DFT results

Sr2MnZn3Ge4 (P-4m2) was studied in r2SCAN, where its Mn quadrupolar coupling constant C<sub>Q</sub> (absolute value) equals 8.76 MHz and its highest ν<sub>NQR</sub>(Mn) equals 2.63 MHz.
Within r2SCAN, Bi<sub>2</sub>InO<sub>4</sub>Br (P4/mmm, #123) is found to have an In quadrupolar coupling constant C<sub>Q</sub> (absolute value) of 9.25 MHz, a highest ν<sub>NQR</sub>(In) of 1.54 MHz, a main component V<sub>zz</sub> of the EFG tensor at O of -3.34 ×10²¹ V/m², an asymmetry parameter of the electric field gradient at O of 0.99, an O quadrupolar coupling constant C<sub>Q</sub> (absolute value) of 2.07 MHz and a highest ν<sub>NQR</sub>(O) of 0.548 MHz.
Within r2SCAN, V<sub>2</sub>NiRu (P4/mmm, #123) is found to have a Ni quadrupolar coupling constant C<sub>Q</sub> (absolute value) of 1.14 MHz, a highest ν<sub>NQR</sub>(Ni) of 0.570 MHz, a main component V<sub>zz</sub> of the EFG tensor at Ru of 4.36 ×10²¹ V/m², an asymmetry parameter of the electric field gradient at Ru of 0.06, a Ru quadrupolar coupling constant C<sub>Q</sub> (absolute value) of 48.5 MHz and a highest ν<sub>NQR</sub>(Ru) of 14.5 MHz.
Within r2SCAN, CaCoN (P4<sub>2</sub>/mmc, #131) is found to have a Co quadrupolar coupling constant C<sub>Q</sub> (absolute value) of 11.0 MHz, a highest ν<sub>NQR</sub>(Co) of 2.30 MHz, a main component V<sub>zz</sub> of the EFG tensor at N of -2.24 ×10²¹ V/m², an asymmetry parameter of the electric field gradient at N of 0.31, a N quadrupolar coupling constant C<sub>Q</sub> (absolute value) of 1.11 MHz and a highest ν<sub>NQR</sub>(N) of 0.916 MHz.
Within r2SCAN+rVV10, C<sub>10</sub>H<sub>8</sub>Cl<sub>2</sub>MnN<sub>2</sub> (Pban, #50) is found to have a Mn quadrupolar coupling constant C<sub>Q</sub> (absolute value) of 32.1 MHz, a highest ν<sub>NQR</sub>(Mn) of 9.60 MHz, a main component V<sub>zz</sub> of the EFG tensor at Cl of -5.42 ×10²¹ V/m², an asymmetry parameter of the electric field gradient at Cl of 0.11, a Cl quadrupolar coupling constant C<sub>Q</sub> (absolute value) of 10.7 MHz and a highest ν<sub>NQR</sub>(Cl) of 5.37 MHz.
Ba2Zn2In (Cmmm) was studied in r2SCAN, where its Zn quadrupolar coupling constant C<sub>Q</sub> (absolute value) equals 15.2 MHz, its highest ν<sub>NQR</sub>(Zn) equals 4.24 MHz, its main component V<sub>zz</sub> of the EFG tensor at In equals -2.05 ×10²¹ V/m², its asymmetry parameter of the electric field gradient at In equals 0.23, its In quadrupolar coupling constant C<sub>Q</sub> (absolute value) equals 38.3 MHz and its highest ν<sub>NQR</sub>(In) equals 6.36 MHz.
Within r2SCAN, CaMgB<sub>6</sub>O<sub>8</sub>(OH)<sub>6</sub>·3H<sub>2</sub>O (P2/c, #13) is found to have a Mg quadrupolar coupling constant C<sub>Q</sub> (absolute value) of 10.2 MHz and a highest ν<sub>NQR</sub>(Mg) of 2.96 MHz.
Within r2SCAN, LiLa2PtO6 (P21/c) is found to have a La quadrupolar coupling constant C<sub>Q</sub> (absolute value) of 46.3 MHz and a highest ν<sub>NQR</sub>(La) of 9.41 MHz.
Within r2SCAN, Ni4GeSb (Cmcm) is found to have a Sb quadrupolar coupling constant C<sub>Q</sub> (absolute value) of 68.3 MHz and a highest ν<sub>NQR</sub>(Sb) of 20.5 MHz.
Within r2SCAN, BaAg<sub>3</sub>In<sub>2</sub> (Cmcm, #63) is found to have an In quadrupolar coupling constant C<sub>Q</sub> (absolute value) of 93.7 MHz and a highest ν<sub>NQR</sub>(In) of 14.9 MHz.
Cs<sub>4</sub>MnAs<sub>2</sub>Cl<sub>12</sub> (R-3m, #166) was studied in r2SCAN+U+rVV10, where its As quadrupolar coupling constant C<sub>Q</sub> (absolute value) equals 43.6 MHz and its highest ν<sub>NQR</sub>(As) equals 21.8 MHz.
Within r2SCAN, ScMgPt2Al2 (P-3m1) is found to have a Mg quadrupolar coupling constant C<sub>Q</sub> (absolute value) of 2.33 MHz, a highest ν<sub>NQR</sub>(Mg) of 0.700 MHz, a main component V<sub>zz</sub> of the EFG tensor at Al of 4.04 ×10²¹ V/m², an asymmetry parameter of the electric field gradient at Al of 0.00, an Al quadrupolar coupling constant C<sub>Q</sub> (absolute value) of 14.3 MHz and a highest ν<sub>NQR</sub>(Al) of 4.30 MHz.